DFT results

Formula & Case & Theory & Remark & Result \\
\hline
amorphous Al$_{2}$O$_{3}$ surface at a coverage of 7.2 OH per nm² & O atom (bonded to C and Ti, and to Al of the surface) of intact adsorbed Ti(OMe)4, adsorbate coverage of 0.90 per nm² & r2SCAN ΔSCF on r2SCAN+rVV10 geometries & its lab check passed, but had no case like this; one small patch, and a learned potential made the glass; the surface is metastable, as it has a lower form & O 1s BE (vs. E$_{vac}$ of the adsorbate-free surface, one-point calibration to experiment) 537.60 eV; O 1s binding energy shift relative to the substrate peak 1.57 eV; O 1s XPS shift due to initial-state effects, measured from the substrate's own peak 1.57 eV; final-state term of ΔE$_{B}$(O 1s) relative to the substrate peak 0.00 eV \\
amorphous SiO$_{2}$ surface at a coverage of 4.1 OH per nm² & surface O atom (bonded to H and Si, and to Ti of the adsorbate; donating an H bond to O; 0.4 Å below the adsorbate-free surface's top heavy atom; one of 2 alike) beside intact adsorbed TiI4, adsorbate coverage of 0.69 per nm² & HSE06 ΔSCF on r2SCAN+rVV10 geometries & its lab check passed, but had no case like this; one small patch, and a learned potential made the glass; the surface is metastable, as it has a lower form & O 1s BE (vs. E$_{vac}$ of the adsorbate-free surface, one-point calibration to experiment) 538.36 eV; O 1s binding energy shift relative to the substrate peak 0.19 eV \\
bare monoclinic HfO2(001) & surface O atom (bonded to 2 Hf, and to Ti of the adsorbate; 0.3 Å above the adsorbate-free surface's top heavy atom; one of 2 alike) beside reacted TiCl4 (split into Cl3Ti (on Hf and O) and Cl (on Hf)), coverage 0.95 per nm² & PBEsol ΔSCF on r2SCAN+rVV10 geometries & its lab check passed, but had no case like this; the surface is metastable, as it has a lower form; other products may be lower & O 1s BE (vs. E$_{vac}$ of the adsorbate-free surface, one-point calibration to experiment) 536.46 eV; O 1s binding energy shift relative to the substrate peak 0.27 eV \\
bare a-InGaZnO$_{4}$ & surface O atom (bonded to Ga, Zn and In, and to Al of the adsorbate; 1.9 Å below the adsorbate-free surface's top heavy atom) beside reacted AlMe3 (split into C2H6Al (on O and Zn) and CH3 (on In)), adsorbate coverage of 0.86 per nm² & r2SCAN ΔSCF on r2SCAN+rVV10 geometries & its lab check passed, but had no case like this; one small patch, and a learned potential made the glass; other products may be lower & O 1s BE (vs. E$_{vac}$ of the adsorbate-free surface, one-point calibration to experiment) 536.74 eV; O 1s binding energy shift relative to the substrate peak 0.70 eV; O 1s XPS shift due to initial-state effects, measured from the substrate's own peak 0.42 eV; final-state term of ΔE$_{B}$(O 1s) relative to the substrate peak 0.28 eV \\